Computed values

| Formula | Space group | Case | Theory | Result |
|---|---|---|---|---|
| In6Ti2O13(21-34) surface | R-3 | - | DFT-r2SCAN | γ_surf 0.97 J/m² |
| TiTa3 | Amm2 | - | DFT-r2SCAN | middle principal plasma frequency normalised by the highest 0.81; planar-surface α_s 35 %; visible light transmittance of a film 200 nm thick 0.00 %; −ε_1/ε_2 at 555 nm 0.00; reflectance at 555 nm 44 %; polarization contrast in reflectance at 555 nm 4 points |
| TaFeP | Pnma | - | r2SCAN+rVV10 | V/N 12.3 Å³ per atom |
| Sr2ZnAl7 | P4mm | spin-orbit: if heavy | DFT-r2SCAN | minimum over directions of the phonon-limited resistivity ρ at 300 K (r2SCAN, with SOC correction if any) 11.80 micro-ohm cm; r2SCAN electrical resistivity anisotropy ratio (max/min, including any SOC correction) 7.50; r2SCAN Ziman electron-phonon resistivity at 77 K, SOC-corrected where applicable 2.31 micro-ohm cm; r2SCAN phonon-limited temperature coefficient of resistivity α at 300 K with any correction for spin-orbit coupling 0.376 % per K; Drude momentum relaxation time of electrons at 300 K in r2SCAN, with any spin-orbit coupling correction included 17.0 fs; ħω_p (r2SCAN, incl. any SOC correction) 4.16 eV |
| MgCdZn2S4 | I-42m | - | DFT-r2SCAN | bulk modulus K 68 GPa |
| ZnIn2SnP4 | I-42m | - | derived from AMSET without the carriers' screening of phonons (r2SCAN's bands fitted to HSE06's, with spin-orbit coupling), and from the phonons' Boltzmann equation (r2SCAN) | figure of merit zT at 600 K and optimal hole doping, with κ_l scaled from its 300 K value 0.141 |
| Mg2ZnTe3 | Cmc21 | temperature: 300, grain: 20 | DFT-HSE06 | HSE06 BTE lattice thermal conductivity κ_L in the best-conducting direction at 300 K 10.65 W m-1 K-1; isotopically pure mean κ_L at 300 K (HSE06, BTE) 9.87 W m-1 K-1; fractional four-phonon scattering rate Γ_4/Γ_tot of heat-carrying phonons at 300 K from the HSE06 Boltzmann transport equation (BTE) 16.6 %; thermal-conductivity-weighted median phonon mean free path at 300 K from HSE06 BTE calculations 199.5 nm; κ_lat (a axis, 300 K, HSE06 BTE) 8.69 W m-1 K-1; phononic thermal conductivity κ_ph parallel to the crystallographic b axis at 300 K from the BTE at the HSE06 level 9.38 W m-1 K-1 |
| CdIn3Sb3Te(10-11) surface | R3m | - | r2SCAN+rVV10 | γ_surf 0.55 J/m² |